Simulation summary

Experimentally, unstrained BeO (hexagonal, P63mc) has a refractive index of 1.719 (293 K). At the r²SCAN level, beryllium oxide (P4_2/mnm, tetragonal) (+3% biaxial strain in (100), no Poisson relaxation) shows an onset of strong absorption (10 per μm) of 8.228 eV, a reflectance at 589 nm of 6.375 %, a refractive index at 589 nm of 1.675, an extinction coefficient at 589 nm of 0.000, a refractive index at 193 nm of 1.825 and an extinction coefficient at 193 nm of 0.000. According to GGA-PBEsol, NbLaSrBaO6 (Cm, monoclinic) has an onset of strong absorption (10 per μm) of 3.989 eV, a reflectance at 589 nm of 16.39 %, a refractive index at 589 nm of 2.360, an extinction coefficient at 589 nm of 0.000, a refractive index at 193 nm of 2.237 and an extinction coefficient at 193 nm of 1.148. At the GGA-PBEsol level, Ba2CdPBi (Cmc2_1, orthorhombic) shows an onset of strong absorption (10 per μm) of 1.460 eV, a reflectance at 589 nm of 45.08 %, a refractive index at 589 nm of 4.301, a refractive index at 193 nm of 1.015 and an extinction coefficient at 193 nm of 1.787. When Bi4Ti3O12 (phase not stated) at ambient pressure is measured, the refractive index is 2.6725 (at 589 nm). According to TASK, bismuth titanate (I4/mmm, tetragonal) (under 7.5 GPa) has an onset of strong absorption (10 per μm) of 4.303 eV, a reflectance at 589 nm of 18.78 %, a refractive index at 589 nm of 2.530, an extinction coefficient at 589 nm of 0.000, a refractive index at 193 nm of 2.633 and an extinction coefficient at 193 nm of 1.415. At the rev-vdW-DF2 level, InAlCl6 (C2) (+1.5% uniaxial strain along [100], other dimensions held) shows an onset of strong absorption (10 per μm) of 3.892 eV, a reflectance at 589 nm of 11.26 %, a refractive index at 589 nm of 2.010, an extinction coefficient at 589 nm of 0.000, a refractive index at 193 nm of 2.225 and an extinction coefficient at 193 nm of 0.411. At the GGA-PBEsol level, ReCaF6 (R-3, rhombohedral) (-0.8% uniaxial deformation along [0001]) (remark: doubtful: the cell may not be fully relaxed) shows an onset of strong absorption (10 per μm) of 5.678 eV, a reflectance at 589 nm of 4.106 %, a refractive index at 589 nm of 1.508, a refractive index at 193 nm of 1.557 and an extinction coefficient at 193 nm of 0.918. At the GW (G₀W₀@HSE06) level, SbN9 (R-3, rhombohedral) (under 1 GPa) shows an onset of strong absorption (10 per μm) of 5.770 eV, a reflectance at 589 nm of 11.85 %, a refractive index at 589 nm of 2.050, an extinction coefficient at 589 nm of 0.000, a refractive index at 193 nm of 3.621 and an extinction coefficient at 193 nm of 0.999. As measured, S (Fddd) has a refractive index of 2.038 (native sulphur). At the LDA level, rhombohedral S (R-3) shows an onset of strong absorption (10 per μm) of 2.912 eV, a reflectance at 589 nm of 21.32 %, a refractive index at 589 nm of 2.715, an extinction coefficient at 589 nm of 0.008, a refractive index at 193 nm of 1.810 and an extinction coefficient at 193 nm of 0.506.